Computed values

Within SCAN, NiAs-type NiS is found to have a N(E) within ~0.2 eV of E_F of 0.643 states/eV per atom and a mean Fermi speed of 3.531 10⁵ m/s. Within SCAN, Cd3B2Pb3C2 (P-6m2) is found to have a N(E) within ~0.2 eV of E_F of 0.386 states/eV per atom. Within GGA-PBE, CaF2-type NiSi2 (under biaxial strain of -1.6% in the (110) plane) is found to have a N(E) within ~0.2 eV of E_F of 0.302 states/eV per atom, a mean Fermi speed of 6.594 10⁵ m/s, an E_strained − E_unstrained of 4.759 meV/atom and a mean in-plane stress σ_∥ (positive = tensile) of -3.692 GPa. Within PW91, PbSrRu2O6 (Imm2) is found to have a N(E) within ~0.2 eV of E_F of 0.493 states/eV per atom, a spin polarization near the Fermi level of -24.57 % and a largest local spin magnetic moment μ_spin of 1.165 μB. Mg2Pb (Fm-3m) (under biaxial strain of -1.5% in the (001) plane) was studied in GGA-PBE (remark: doubtful: the k-mesh, or the interpolation on it, may be too coarse), where its N(E) within ~0.2 eV of E_F equals 0.111 states/eV per atom. Experimentally, TiN (Fm-3m) has a shear modulus of 192 GPa (cubic), a Young's modulus of 450 GPa (298 K), a C11 of 631 GPa (cubic) and a C12 of 165 GPa (cubic). rock-salt TiN (Fm-3m) was studied in GGA-PBE, where its N(E) within ~0.2 eV of E_F equals 0.424 states/eV per atom, its mean Fermi speed equals 7.006 10⁵ m/s, its VRH shear modulus G equals 189.4 GPa, its E_Hill equals 463.4 GPa, its C11 equals 580.8 GPa and its C12 equals 128.0 GPa. MnRuCo2Ge2 (P-3m1) was studied in GGA-PBE, where its N(E) within ~0.2 eV of E_F equals 0.439 states/eV per atom, its spin polarization near the Fermi level equals 73.44 % and its largest local spin magnetic moment μ_spin equals 3.018 μB. AlNbRu6 (P4/mmm) was studied in WC, where its N(E) within ~0.2 eV of E_F equals 1.316 states/eV per atom.